{"formula": "3R-ScCuO2", "case": "Sc-site Ag, 14.3% Ag doping", "xc": "PBEsol+SOC", "net spin magnetisation per cell [μB]": 1.972, "largest local magnetic moment (spin contribution) [μB]": 0.428, "maximum absolute local orbital moment [μB]": 0.069}
{"formula": "CdSn7O8", "sg": "P4mm", "case": "Au substituting for Sn (site 1 of 7), 1 in 14", "xc": "BEEF-vdW", "remark": "doubtful: it includes the strain energy of another functional's geometry", "ΔE_sub [eV]": 1.7}